r²SCAN+U gives Cd3MnO4 [Pm-3m] a B0 of 151 GPa.
r2SCAN predicts that In2MoO6 [P321] has a B0 of 163 GPa.
r²SCAN+rVV10 predicts that AgMg2GaSe4 [I-42m] has a B0 of 55 GPa.
PBEsol predicts that Sc2Hf3BP3 [P63/mcm] has a B0 of 150 GPa.